| Formula | Space group | Case | Functional | Remark | Energy of substitution [eV] |
|---|---|---|---|---|---|
| SiO2 (silicon(IV) oxide) | C2/c, monoclinic | substitutional Nb on the Si site (site 1 of 2), 1 in 18 | r²SCAN | - | 2.7 |
| LiAgAl2Se4 | I-42m, tetragonal | substitutional Hg on the Ag site, 1 in 5 | r²SCAN | doubtful: a missing or small moment may come from starting with too little spin, or none | 1.5 |
| ZrTaIr2 | P4/mmm, tetragonal | substitutional Au on the Ir site, 1 in 16 | vdW-DF2 | doubtful: it includes the strain energy of another functional's geometry | 1.4 |
| YSc3In2N6 | P3m1, trigonal | substitutional P on the N site (site 1 of 6), 1 in 24 | r2SCAN+rVV10 | doubtful: it includes the strain energy of another functional's geometry | 2.8 |
| Ga4SnSb2Se | I-42m, tetragonal | substitutional As on the Sb site, 1 in 10 | r2SCAN+D3(BJ)+SOC | doubtful: it includes the strain energy of another functional's geometry | -0.4 |
| LiPbBr3 | P21/m, monoclinic | substitutional Zn on the Li site, 1 in 6 | PBEsol | doubtful: it relaxed to a cell whose proportions differ from the given one's by over 8% | 3.2 |
| In6P5As | P-4m2 | S substituting for P (site 2 of 3), 1 in 10 | PBEsol | - | 0.1 |
| CsK2YbP2O8 | P-3m1, trigonal | substitutional Se on the O site (site 1 of 2), 1 in 16 | HSE06 | doubtful: it includes the strain energy of another functional's geometry | 3.0 |
| antifluorite dimagnesium germanide | Fm-3m, cubic | substitutional Cl on the Ge site, 1 in 16 | r2SCAN+D3(BJ) | - | 0.8 |
| Zr2Si | I4/mcm | Ti substituting for Si, 1 in 8 | r2SCAN-L | doubtful: it includes the strain energy of another functional's geometry | 3.2 |
| Cd3HgS2Te2 | R3m, rhombohedral | substitutional P on the Te site (next to 1 Cd and 3 Hg), 1 in 8 | r²SCAN | - | 0.9 |
| In2SnTe | I-42d, tetragonal | substitutional Ge on the Sn site, 1 in 8 | r²SCAN | - | 0.0 |
| MgAl2O4 spinel | Fd-3m | Cu substituting for Mg, 1 in 8 | SevenNet-l3i5 (machine-learned potential) | - | 4.9 |
| Li3RhH4 | Cmcm, orthorhombic | substitutional Pt on the Rh site, 1 in 8 | r2SCAN+rVV10 | - | -0.2 |
| β-indium(II) selenide | - | substitutional Cd on the In site, 1 in 16 | HSE06+D3(BJ) | doubtful: it includes the strain energy of another functional's geometry | 1.1 |
| CaIr2Sn2 | Cmme | Sr substituting for Ca, 1 in 6 | PBEsol | - | -0.1 |